Simulation summary

Crystal	Space group	Case	Theory	Remark	(2+/+) defect level above the top of the valence band [eV]	(2+/+) defect level below the bottom of the conduction band [eV]	(+/0) defect level above the top of the valence band [eV]	(+/0) defect level below the bottom of the conduction band [eV]
Cd1 Hg3 S4	I-42m	S-on-Cd antisite	r²SCAN+rVV10 with HSE06 band edges	further charges may be stable	0.20	0.62	0.62	0.20